Calculated properties

hybrid DFT (HSE06) predicts that Ta₂Si (P-3m1) has a calculated E_g of 0.00 eV. Measurements on Ta2Si (I4/mcm) find a band gap of 0 eV (metallic, no gap).